Simulation summary

[r2SCAN] TaMoNiAl [F4̄3m], +0.75% uniaxial strain along [001]: density = 10.22 g cm⁻³, mean distance to the closest neighbouring atom = 2.675 Å, smallest first-neighbour distance of molybdenum = 2.675 Å, maximum first-shell Mo–neighbour separation r_max = 2.675 Å, average transverse strain = -0.233 %
[HSE06+D3(BJ)] Sn2TeSe6 [P-31m]: calculated bandgap = 0.79 eV
[r2SCAN] SrAuP [I4̄m2]: bulk modulus K = 72 GPa
[MACE-MPA-0 (machine-learned potential)] GeCu2O4 [C2/c], -1% biaxial strain in the (110) plane (remark: doubtful: it relaxed to a cell whose proportions differ from the given one's by over 8%): strain-induced change in total energy = 0.834 meV atom⁻¹, average in-plane normal stress (+ tensile, − compressive) = -1.097 GPa